With DFT (LDA), we obtain for VCaS3 (space group P4mm) ((100)-layered antiferromagnetic order) a net spin moment of 0.0 μB/atom.